Computed values

r2SCAN gives the (100) surface of LaAg2Si2 (I4/mmm) (8.5 Å film) a density of states N(E) averaged over approximately EF ± 0.2 eV of 0.461 states/eV per atom.